DFT results

1. NiAs-type AlP, Rh dopant on an Al site, 1 in 24: HSE06 density of states within about 0.4 eV of the Fermi level 0.095 states/eV per atom
2. UOs₂Si₂ (Fmmm, no. 69), As dopant on a Si site, 1 in 16: rVV10 density of states within about 0.4 eV of the Fermi level 0.890 states/eV per atom, net spin moment of the cell 0.006 μB, largest spin moment on one atom 1.639 μB
3. CoSn₂ (I4/mcm, no. 140), Nb dopant on a Sn site, 25% Nb: r2SCAN density of states within about 0.4 eV of the Fermi level 0.615 states/eV per atom
4. Ruddlesden–Popper Sr₃Ru₂O₇ (Ccce, no. 68), Bi dopant on a Ru site, 1 in 8: vdW-DF-cx density of states within about 0.4 eV of the Fermi level 0.454 states/eV per atom, spin polarisation near the Fermi level -15.39 %, net spin moment of the cell 10.5 μB, largest spin moment on one atom 1.115 μB
5. ordered Sn₀.₅Si₃Ge₂.₅C (R3m, no. 160): GFN1-xTB (tight binding) density of states within about 0.4 eV of the Fermi level 0.112 states/eV per atom
6. TiNi₇ (Fm3̄m, no. 225), neutral Ni vacancy defect (next to 10 Ni and 2 Ti), 32-atom cell: HSE06 density of states within about 0.4 eV of the Fermi level 0.266 states/eV per atom, spin polarisation near the Fermi level -33.28 %, net spin moment of the cell 12.28 μB, largest spin moment on one atom 1.201 μB
7. Au₃In₃BiSb₂ (P3m1, no. 156), Pt dopant on an Au site (next to 4 In and 4 Sb), 1 in 12: PBEsol (remark: doubtful) density of states within about 0.4 eV of the Fermi level 0.426 states/eV per atom
8. Ca₂Ir₄ZnP₃ (P4̄m2, no. 115), neutral P vacancy defect (5-fold site), 30-atom cell: HISS density of states within about 0.4 eV of the Fermi level 0.238 states/eV per atom
9. Pt4S4Se3Te (P3m1): rVV10 density of states within about 0.4 eV of the Fermi level 0.256 states/eV per atom
10. Ba₃Sc₂NbO₉ (P3̄m1, no. 164): HSEsol+SOC density of states within about 0.4 eV of the Fermi level 0.413 states/eV per atom
11. Mg₈Ga (I4/mmm, no. 139), Sn dopant on a Ga site, 1 in 8: r2SCAN density of states within about 0.4 eV of the Fermi level 0.358 states/eV per atom
12. SrHfCu₄Al₂ (P6̄m2, no. 187), Co dopant on a Cu site (7-fold site), 1 in 16: PBEsol density of states within about 0.4 eV of the Fermi level 0.533 states/eV per atom
13. WPd₆Zn (P4/mmm, no. 123), neutral antisite Pd on the W sublattice, 32-atom cell: BLYP density of states within about 0.4 eV of the Fermi level 0.643 states/eV per atom
14. Hf₃Co (Cmcm, no. 63), Rh dopant on a Co site, 16.7% Rh: r2SCAN-L density of states within about 0.4 eV of the Fermi level 1.167 states/eV per atom
15. L10 TaIr, neutral antisite Ta on the Ir sublattice, 32-atom cell: PBEsol density of states within about 0.4 eV of the Fermi level 0.689 states/eV per atom
16. Pt₃Ni₅Ge₅Si₃ (Cm, no. 8): N12 density of states within about 0.4 eV of the Fermi level 0.324 states/eV per atom
17. Ca2RhAgN (P4/mmm): LDA density of states within about 0.4 eV of the Fermi level 0.378 states/eV per atom, shear modulus (Hill average) 48.79 GPa, Young's modulus (Hill average) 125.1 GPa, elastic constant C11 152.2 GPa, elastic constant C12 22.00 GPa, elastic constant C13 57.88 GPa
18. PdNiSb4 (P21/c): r2SCAN density of states within about 0.4 eV of the Fermi level 0.363 states/eV per atom
19. Pt2Pd9Ag (P4/mmm): r2SCAN-L density of states within about 0.4 eV of the Fermi level 1.539 states/eV per atom
20. TaMoN (P4/nmm), As substituting for N, 6.25% As: r2SCAN+SOC density of states within about 0.4 eV of the Fermi level 0.278 states/eV per atom
21. Ti₆AlAs₂ (P6̄2m, no. 189): v2-sregTM density of states within about 0.4 eV of the Fermi level 0.597 states/eV per atom
22. ScPt6Zn (P4/mmm), Mg substituting for Zn, 1 in 4: r2SCAN+SOC density of states within about 0.4 eV of the Fermi level 0.668 states/eV per atom
23. PdSeS (P2₁3, no. 198): TPSS density of states within about 0.4 eV of the Fermi level 0.596 states/eV per atom
24. Sr₃Rh₂Zn (R3̄c, no. 167): optB88-vdW (remark: doubtful: the average over energy may be far from the value at the Fermi level itself, and can even change the other way) density of states within about 0.4 eV of the Fermi level 0.515 states/eV per atom
25. ZrIrGa₅ (P4/mmm, no. 123): LDA density of states within about 0.4 eV of the Fermi level 0.368 states/eV per atom
26. ordered CaPd₂Sn₀.₅Ge₁.₅ (P4̄m2, no. 115): r2SCAN density of states within about 0.4 eV of the Fermi level 0.459 states/eV per atom
27. BaPdRhGe₂ (I4̄m2, no. 119), neutral H interstitial, 25-atom cell: HSE06 density of states within about 0.4 eV of the Fermi level 0.462 states/eV per atom
28. Ag₈CuIn₅ (P3m1, no. 156), Zn dopant on an Ag site (site 6 of 8), 12.5% Zn: HSE06 density of states within about 0.4 eV of the Fermi level 0.260 states/eV per atom
29. Hf₂TiMoN₂ (Amm2, no. 38): mBEEF density of states within about 0.4 eV of the Fermi level 0.504 states/eV per atom
30. Nb₆VPt (I4/mmm, no. 139), neutral antisite vanadium on the Nb sublattice (next to 12 Nb, 1 Pt and 1 V), 32-atom cell: HSE06 density of states within about 0.4 eV of the Fermi level 0.692 states/eV per atom
31. ZrZnInAl (Pmmm, no. 47): r2SCAN density of states within about 0.4 eV of the Fermi level 0.258 states/eV per atom
32. Mo12PtGe3 (Pmmm), Sn substituting for Ge (site 2 of 2), 1 in 6: OFR2 density of states within about 0.4 eV of the Fermi level 0.544 states/eV per atom